{"formula": "CaNbVO6 (calcium niobium vanadium oxide)", "sg": "#8", "xc": "DFT-r2SCAN", "remark": "doubtful: the cell and its end members may not have kept one structure", "energy of mixing from CaV2O6 and CaNb2O6 in the C2/m structure [meV/atom]": 14.17}